We ran DD-PBE0 on HSE06 geometries on yttrium in an interstitial position (Y_i) in Si (silicon) (charge +2, spin 1/2, about C3v symmetry, nucleus: Si with 4 Si at 2.31 to 2.54 Å and 1 Y at 2.55 Å, 2.55 Å from the atom with the most spin) (remark: the isotropic part lacks core polarization) and found that its ²⁹Si isotropic hyperfine coupling constant is -101 MHz and its ²⁹Si dipolar hyperfine coupling T (A∥ = a_iso + 2T) is -3.16 MHz.